formula, space group, system, functional, theoretical direct band gap [eV]
TiSn3S8, P3m1, -1% uniaxial strain along [1-100], PBE0-1/3, 2.755